Calculated properties

Compound & Symmetry & Theory & Mean Bader charge (Ir) [e] & Mean Bader charge (Cu) [e] & Mean Bader charge (Ga) [e] & Mean Bader charge (Al) [e] \\
\hline
IrCuGaAl & Cmme & r2SCAN meta-GGA & -2.07 & -0.44 & 0.46 & 2.04 \\